Computed values

hybrid DFT (HSE06) run on O interstitial near the amorphous HfO2/amorphous InGaZn4O7 interface, 0.1 Å into the amorphous InGaZn4O7 from interface 2, bonded to 2 O at charge +2, bonded to 1 Ga + 1 Hf + 1 Zn at charge -2 (remark: one site in one model) finished: net magnetic moment (spin only) in charge state -1 = 1 μB, shortest bond length of the O atom, to Ga, charge state -1 = 1.841 angstrom, atomic charge of O in the intrinsic atomic orbital basis, charge state -1 = -0.73 e, max. Hirshfeld spin per atom (O, q = -1) = 0.55 μB
hybrid DFT (HSE06) run on Ga_i at the a-SiO2/a-InGaZnO4 interface (model no. 2), 0.5 Å into the amorphous InGaZnO4 from interface 2, bonded to 5 O at charge +3, bonded to 1 In + 3 O at charge +1 (remark: one site in one model; the defect moves or rebonds away from this site) finished: net magnetic moment (spin only) in charge state +2 = 1 μB, shortest bond length of the Ga atom, to O, charge state +2 = 1.840 angstrom, atomic charge of Ga in the intrinsic atomic orbital basis, charge state +2 = 1.10 e, max. Hirshfeld spin per atom (In, q = +2) = 0.61 μB
hybrid DFT (HSE06) run on Si dangling bond (backed by two Si and one O) with added S near the interface of SiO2 on Si0.75Ge0.25(001) strained to Si, 0.8 Å into the Si0.75Ge0.25 from interface 2 (remark: one site in one model; the passivant also bonds to other atoms) finished: net magnetic moment (spin only) in charge state +1 = 0.00 μB, shortest bond length of the S atom, to Si, charge state +1 = 2.131 angstrom, atomic charge of S in the intrinsic atomic orbital basis, charge state +1 = -0.27 e
hybrid DFT (HSE06) run on an O vacancy with added 2 H near the interface of monoclinic HfO2(001) on amorphous SiO2, 0.2 Å into the monoclinic HfO2 from interface 1 (remark: one site in one model) finished: net magnetic moment (spin only) in charge state 0 = 0.00 μB
hybrid DFT (HSE06) run on interstitial oxygen close to the interface of amorphous Al2O3 with the (001) face of In2O3 in the bixbyite structure, 0.0 Å into the amorphous Al2O3 from interface 2, bonded to 1 Al + 1 In + 1 O at charge +2, bonded to 4 In at charge -2 (remark: one site in one model) finished: net magnetic moment (spin only) in charge state +1 = 1 μB, shortest bond length of the O atom, to O, charge state +1 = 1.472 angstrom, atomic charge of O in the intrinsic atomic orbital basis, charge state +1 = -0.44 e, max. Hirshfeld spin per atom (O, q = +1) = 0.69 μB
hybrid DFT (HSE06) run on O interstitial near the amorphous ZrO2/amorphous Al2O3 interface, 4.9 Å into the amorphous Al2O3 from interface 1, bonded to 2 Al + 1 O at charge +2, bonded to 4 Al at charge -2 (remark: one site in one model) finished: net magnetic moment (spin only) in charge state +1 = 1 μB, shortest bond length of the O atom, to O, charge state +1 = 1.298 angstrom, atomic charge of O in the intrinsic atomic orbital basis, charge state +1 = -0.20 e, max. Hirshfeld spin per atom (O, q = +1) = 0.51 μB
hybrid DFT (HSE06) run on oxygen vacancy near the a-ZrO2/a-SiO2 interface, 0.6 Å into the amorphous ZrO2 from interface 2, at a site bonded to 1 Si + 2 Zr (remark: one site in one model) finished: net magnetic moment (spin only) in charge state 0 = 0.00 μB, smallest Si-Zr spacing across the vacancy for defect charge 0 = 3.13 angstrom
hybrid DFT (HSE06) run on interstitial O near the interface of amorphous Al2O3 on amorphous SiO2, 5.5 Å into the amorphous SiO2 from interface 1, bonded to 2 Si at charge +1, bonded to 2 Si at charge -2 (remark: one site in one model; the defect moves or rebonds away from this site; its depth differs with its charge) finished: net magnetic moment (spin only) in charge state -2 = 0.00 μB, shortest bond length of the O atom, to Si, charge state -2 = 1.597 angstrom, atomic charge of O in the intrinsic atomic orbital basis, charge state -2 = -0.92 e
hybrid DFT (HSE06) run on near-interface V_O at the 4H-SiC(1-100)/SiO2 interface, 1.3 Å into the amorphous SiO2 from interface 1, at a site bonded to 2 Si (remark: one site in one model) finished: net magnetic moment (spin only) in charge state 0 = 0.00 μB, shortest Si-Si distance across the vacancy in charge state 0 = 2.38 angstrom
hybrid DFT (HSE06) run on (V_O + H) complex near the interface of a HfO2/SiO2 stack on a Si(001) substrate (model 2), 0.0 Å into the Si from interface 1, the upper (001) face of Si against SiO2 (remark: one site in one model) finished: net magnetic moment (spin only) in charge state -1 = 0.00 μB, shortest bond length of the H atom, to Si, charge state -1 = 1.532 angstrom, atomic charge of H in the intrinsic atomic orbital basis, charge state -1 = -0.18 e
hybrid DFT (HSE06) run on an O vacancy near the interface of Al2SiO5 on GaN(0001), 3.0 Å into the amorphous Al2SiO5 from interface 1, the Ga face, (0001), of GaN against Al2SiO5, at a site bonded to 1 Al + 1 Si (remark: one site in one model) finished: net magnetic moment (spin only) in charge state +1 = 1 μB, smallest Si-Al spacing across the vacancy for defect charge +1 = 3.29 angstrom, max. Hirshfeld spin per atom (Si, q = +1) = 0.59 μB
hybrid DFT (HSE06) run on V_O–H complex near the a-La2O3/a-SiO2 interface, 6.1 Å into the amorphous La2O3 from interface 1 (remark: one site in one model) finished: net magnetic moment (spin only) in charge state +1 = 0.00 μB, shortest bond length of the H atom, to La, charge state +1 = 2.536 angstrom, atomic charge of H in the intrinsic atomic orbital basis, charge state +1 = -0.37 e
hybrid DFT (HSE06) run on Ga vacancy (V_Ga) near the heterojunction of pseudomorphic Al0.5Ga0.5N with GaN(0001), 4.1 Å into the Al0.5Ga0.5N from interface 1, the Ga face, (0001), of GaN against Al0.5Ga0.5N, at a site bonded to 4 N (remark: one site in one model) finished: net magnetic moment (spin only) in charge state -3 = 0.00 μB, shortest N-N distance across the vacancy in charge state -3 = 3.54 angstrom
hybrid DFT (HSE06) run on arsenic on the gallium site near the HfO2/GaAs(110) interface, 1.1 Å into the GaAs from interface 2, the lower (110) face of GaAs against HfO2, at a site bonded to 3 As + 1 O (remark: one site in one model) finished: net magnetic moment (spin only) in charge state +2 = 0.00 μB, shortest bond length of the As atom, to O, charge state +2 = 1.829 angstrom, atomic charge of As in the intrinsic atomic orbital basis, charge state +2 = 0.73 e
hybrid DFT (HSE06) run on Al vacancy in the near-interface region of SiO2 on polar-face Al0.25Ga0.75N, 3.9 Å into the Al0.25Ga0.75N from interface 2, the N face, (000-1), of Al0.25Ga0.75N against SiO2, at a site bonded to 4 N (remark: one site in one model) finished: net magnetic moment (spin only) in charge state -3 = 0.00 μB, shortest N-N distance across the vacancy in charge state -3 = 3.53 angstrom
hybrid DFT (HSE06) run on As-for-Si substitution at a Si dangling bond with three N back-bonds near the interface of Si3N4 on polar GaN surfaces, 5.1 Å into the amorphous Si3N4 from interface 2, the N face, (000-1), of GaN against Si3N4 (remark: one site in one model) finished: net magnetic moment (spin only) in charge state 0 = 0.00 μB, shortest bond length of the As atom, to N, charge state 0 = 1.808 angstrom, atomic charge of As in the intrinsic atomic orbital basis, charge state 0 = 0.99 e
hybrid DFT (HSE06) run on O interstitial near the amorphous Al2O3/amorphous InGaZnO4 interface, 5.0 Å into the amorphous Al2O3 from interface 2, bonded to 1 O at charge +2, bonded to 3 Al at charge -2 (remark: one site in one model; its depth differs with its charge) finished: net magnetic moment (spin only) in charge state +1 = 1 μB, shortest bond length of the O atom, to O, charge state +1 = 1.300 angstrom, atomic charge of O in the intrinsic atomic orbital basis, charge state +1 = -0.17 e, max. Hirshfeld spin per atom (O, q = +1) = 0.48 μB
hybrid DFT (HSE06) run on H interstitial near the amorphous Y2O3/amorphous SiO2 interface, 1.3 Å into the amorphous SiO2 from interface 1, bonded to 1 O at charge +1, bonded to 1 Si at charge -1 (remark: one site in one model) finished: net magnetic moment (spin only) in charge state -1 = 0.00 μB, shortest bond length of the H atom, to Si, charge state -1 = 1.484 angstrom, atomic charge of H in the intrinsic atomic orbital basis, charge state -1 = -0.20 e
hybrid DFT (HSE06) run on interstitial O near the interface of amorphous Al2O3 on amorphous In3GaZn2O8, 2.5 Å into the amorphous In3GaZn2O8 from interface 2, bonded to 1 Ga + 2 In + 1 Zn at charge +1, bonded to 3 In + 1 Zn at charge -2 (remark: one site in one model) finished: net magnetic moment (spin only) in charge state -2 = 0.00 μB, shortest bond length of the O atom, to In, charge state -2 = 2.059 angstrom, atomic charge of O in the intrinsic atomic orbital basis, charge state -2 = -0.94 e
hybrid DFT (HSE06) run on an O vacancy with added N near the interface of amorphous SiO2 on β-Ga2O3(-201), 1.0 Å into the β-Ga2O3 from interface 1 (remark: one site in one model) finished: net magnetic moment (spin only) in charge state +3 = 2 μB, shortest bond length of the N atom, to O, charge state +3 = 1.215 angstrom, atomic charge of N in the intrinsic atomic orbital basis, charge state +3 = -0.21 e, max. Hirshfeld spin per atom (O, q = +3) = 0.94 μB
hybrid DFT (HSE06) run on an O vacancy with added F near the interface of HfO2 on Si(001), 6.5 Å into the amorphous HfO2 from interface 1, the upper (001) face of Si against HfO2 (remark: one site in one model) finished: net magnetic moment (spin only) in charge state +1 = 0.00 μB, shortest bond length of the F atom, to Hf, charge state +1 = 2.152 angstrom, atomic charge of F in the intrinsic atomic orbital basis, charge state +1 = -0.46 e
hybrid DFT (HSE06) run on near-interface Si vacancy in SiO2/Si0.5Ge0.5(001) with the Si0.5Ge0.5 strained to match Si, 4.9 Å into the Si0.5Ge0.5 from interface 1, at a site bonded to 2 Ge + 2 Si (remark: one site in one model) finished: net magnetic moment (spin only) in charge state -2 = 0.00 μB, smallest Si-Ge spacing across the vacancy for defect charge -2 = 2.69 angstrom
hybrid DFT (HSE06) run on Ga vacancy near the Si3N4 interface on both polar faces of Al0.25Ga0.75N, 5.8 Å into the Al0.25Ga0.75N from interface 1, the metal face, (0001), of Al0.25Ga0.75N against Si3N4, at a site bonded to 4 N (remark: one site in one model) finished: net magnetic moment (spin only) in charge state -3 = 0.00 μB, shortest N-N distance across the vacancy in charge state -3 = 3.46 angstrom
hybrid DFT (HSE06) run on Si vacancy near the interface of nitrided SiO2 on Si(110), 2.7 Å into the Si from interface 1, at a site bonded to 4 Si (remark: one site in one model) finished: net magnetic moment (spin only) in charge state -2 = 0.00 μB, shortest Si-Si distance across the vacancy in charge state -2 = 2.53 angstrom
hybrid DFT (HSE06) run on V_O–N pair near the orthorhombic Hf0.5Zr0.5O2(100)/amorphous Al2O3 heterointerface, 0.7 Å into the amorphous Al2O3 from interface 1 (remark: one site in one model; the defect moves or rebonds away from this site) finished: net magnetic moment (spin only) in charge state +2 = 1 μB, shortest bond length of the N atom, to O, charge state +2 = 1.345 angstrom, atomic charge of N in the intrinsic atomic orbital basis, charge state +2 = -0.36 e, max. Hirshfeld spin per atom (N, q = +2) = 0.53 μB
HSE06+D3(BJ) run on S_O near the amorphous HfO2/WS2 monolayer heterointerface, 1.3 Å into the amorphous HfO2 from interface 1, at a site bonded to 3 Hf (remark: one site in one model) finished: net magnetic moment (spin only) in charge state +1 = 1 μB, shortest bond length of the S atom, to Hf, charge state +1 = 2.572 angstrom, atomic charge of S in the intrinsic atomic orbital basis, charge state +1 = -0.37 e, max. Hirshfeld spin per atom (S, q = +1) = 0.57 μB
hybrid DFT (HSE06) run on In vacancy near the Al2O3/cation-terminated In0.5Ga0.5As(001) interface, 3.3 Å into the In0.5Ga0.5As from interface 2, the lower cation-terminated (001) face of In0.5Ga0.5As against Al2O3, at a site bonded to 4 As (remark: one site in one model; the defect moves or rebonds away from this site) finished: net magnetic moment (spin only) in charge state 0 = 1 μB, shortest As-As distance across the vacancy in charge state 0 = 3.83 angstrom, max. Hirshfeld spin per atom (As, q = 0) = 0.63 μB
hybrid DFT (HSE06) run on extra oxygen atom in an interstitial position near the boundary between HfO2/SiO2 and the (001) face of Si0.5Ge0.5 strained to match silicon, 0.1 Å into the amorphous SiO2 from interface 1, the upper (001) face of Si0.5Ge0.5 against SiO2, bonded to 2 Si at charge 0, bonded to 2 Si at charge -2 (remark: one site in one model; the defect moves or rebonds away from this site) finished: net magnetic moment (spin only) in charge state 0 = 0.00 μB, shortest bond length of the O atom, to Si, charge state 0 = 1.616 angstrom, atomic charge of O in the intrinsic atomic orbital basis, charge state 0 = -0.91 e
hybrid DFT (HSE06) run on Zn_Al near the a-Al2O3/a-InGa3Zn2O8 interface, 1.5 Å into the amorphous Al2O3 from interface 1, at a site bonded to 4 O (remark: one site in one model) finished: net magnetic moment (spin only) in charge state 0 = 1 μB, shortest bond length of the Zn atom, to O, charge state 0 = 1.882 angstrom, atomic charge of Zn in the intrinsic atomic orbital basis, charge state 0 = 1.56 e, max. Hirshfeld spin per atom (O, q = 0) = 0.74 μB
hybrid DFT (HSE06) run on an O vacancy with added 2 F near the interface of amorphous HfO2 on amorphous InGaZnO4, 5.7 Å into the amorphous HfO2 from interface 1 (remark: one site in one model) finished: net magnetic moment (spin only) in charge state 0 = 0.00 μB
hybrid DFT (HSE06) run on C interstitial near the Al2O3/4H-SiC(0001) interface, 1.7 Å into the 4H-SiC from interface 2, the C face, (000-1), of 4H-SiC against Al2O3, bonded to 2 C at charge +2, bonded to 2 C + 1 Si at charge -2 (remark: one site in one model; the defect moves or rebonds away from this site) finished: net magnetic moment (spin only) in charge state +2 = 0.00 μB, shortest bond length of the C atom, to C, charge state +2 = 1.301 angstrom, atomic charge of C in the intrinsic atomic orbital basis, charge state +2 = 0.17 e
hybrid DFT (HSE06) run on an N vacancy near the interface of Al2O3 on Al0.25Ga0.75N(0001), 6.1 Å into the Al0.25Ga0.75N from interface 2, the N face, (000-1), of Al0.25Ga0.75N against Al2O3, at a site bonded to 4 Ga (remark: one site in one model) finished: net magnetic moment (spin only) in charge state +2 = 1 μB, shortest Ga-Ga distance across the vacancy in charge state +2 = 3.48 angstrom, max. Hirshfeld spin per atom (Ga, q = +2) = 0.18 μB